r2SCAN meta-GGA gives MnS₂ (R3̄m) a net magnetic moment of 1.00 μB/atom.

r²SCAN+rVV10 gives Mg₂Co₃Ga (R3̄m) ((0001) biaxial strain, ε = +2%) a net magnetic moment of 0.71 μB/atom.

HISS gives Sm2Rh6BC (Fm-3m) a net magnetic moment of 0.93 μB/atom.

GGA-PBEsol predicts that LaMn2AlGaB (P4mm) has a net magnetic moment of 0.38 μB/atom.

GGA-PBEsol predicts that τ-MnAl (P4/mmm) (+1% uniaxial strain along [100]) has a net magnetic moment of 1.13 μB/atom.

DFT-LDA predicts that Sc₅Co₄Ni (P4/mmm) (uniaxial [100] strain of +1.6%) has a net magnetic moment of 0.01 μB/atom.

HSE06 hybrid DFT predicts that Cr₃WSb₈ (P422) (-3.6% (110) biaxial strain, out-of-plane dimension fixed) has a net magnetic moment of 0.84 μB/atom.

r2SCAN meta-GGA gives Ni4N (Pm-3m) (-2.4% biaxial strain in the (001) plane, other dimensions held) a net magnetic moment of 0.35 μB/atom.